Calculated properties

With WC, we obtain for InGa5NP4As [No. 146] (remark: doubtful: it includes the strain energy of another functional's geometry) an energy of mixing from In6NP4As and Ga6NP4As in the R3 structure of 2.992 meV/atom.